DFT results

[r2SCAN+rVV10] Te-substituted Pca2₁ HfO2, 6.25% of cation sites, stress-free, Hf30Te2O64 SQS supercell, one configuration: mean Z* of Te = 5.50 e, mean Z* of Hf = 5.23 e, mean Z* of O = -2.63 e